{"formula": "o-HfO2", "sg": "Pca21, #29", "case": "substitutional W impurity at the Hf site", "xc": "HSE", "remark": "a further charge may be stable", "highest stable charge state [e]": 2, "lower end of the stable charge-state range [e]": -4}
{"formula": "macedonite (TiPbO3)", "case": "substitutional Cl impurity at the O site, Wyckoff 1b site, 1-fold coordinated by Ti, mean neighbour distance 1.76 Å", "xc": "DD-RSH-CAM", "remark": "a further charge may be stable; this method missed its lab check", "highest stable charge state [e]": 1, "lower end of the stable charge-state range [e]": 0.00}
{"formula": "ZnTe", "case": "substitutional Sb impurity at the Zn site", "xc": "HSE", "remark": "a charge may not be stable; a further charge may be stable", "highest stable charge state [e]": 2, "lower end of the stable charge-state range [e]": -2}
{"formula": "Ge4Se3S", "sg": "P-1", "case": "interstitial B, an ordered alloy", "xc": "HSE", "remark": "a lower state may be missing; a further charge may be stable; this method missed its lab check", "highest stable charge state [e]": 3, "lower end of the stable charge-state range [e]": -3}
{"formula": "BN", "sg": "F-43m, #216", "case": "substitutional Ge impurity at the B site", "xc": "DD-RSH-CAM", "remark": "a further charge may be stable; this method missed its lab check", "highest stable charge state [e]": 1, "lower end of the stable charge-state range [e]": 0.00}
{"formula": "HfZrO4", "sg": "P21", "case": "interstitial Mg, an ordered alloy", "xc": "DD-RSH-CAM", "remark": "a further charge may be stable; a lower state may be missing; this method missed its lab check", "highest stable charge state [e]": 2, "lower end of the stable charge-state range [e]": 0.00}
{"formula": "α-GeTe", "case": "substitutional Y impurity at the Ge site", "xc": "DD-RSH-CAM", "remark": "a further charge may be stable; this method missed its lab check", "highest stable charge state [e]": 1, "lower end of the stable charge-state range [e]": 0.00}
{"formula": "rhombohedral AlLaO3", "sg": "R-3c, #167", "case": "substitutional H impurity at the O site", "xc": "DD-RSH-CAM", "remark": "a further charge may be stable; this method missed its lab check", "highest stable charge state [e]": 1, "lower end of the stable charge-state range [e]": 0.00}
{"formula": "GaInZnO4", "sg": "R3m, #160", "case": "substitutional P impurity at the O site, Wyckoff 3a site, 3-fold coordinated by Ga, mean neighbour distance 1.91 Å", "xc": "r²SCAN with HSE06 band edges", "remark": "a lower state may be missing; a further charge may be stable; this method missed its lab check", "highest stable charge state [e]": 5}
{"formula": "anosovite-type Ta3N5", "case": "substitutional F impurity at the N site, 8f Wyckoff site, 3 Ta neighbours, mean distance 2.01 Å", "xc": "HSE", "remark": "a further charge may be stable", "highest stable charge state [e]": 2, "lower end of the stable charge-state range [e]": 0.00}
{"formula": "AlSb", "case": "substitutional C impurity at the Al site", "xc": "r²SCAN+rVV10 with HSE06 band edges", "remark": "this method missed its lab check", "highest stable charge state [e]": 1, "lower end of the stable charge-state range [e]": -1}
{"formula": "AlN", "case": "substitutional Gd impurity at the Al site", "xc": "HSE", "highest stable charge state [e]": 1, "lower end of the stable charge-state range [e]": 0.00}